{"compound": "B replacing Si at the (114)[1-10] STGB in C11b MoSi2", "system": "0.81 nm² per solute atom", "method": "r2SCAN", "remark": "not checked against measurements", "segregation energy from a substitutional site in bulk MoSi2 (negative if bound) (most stable site) [eV]": -1.54}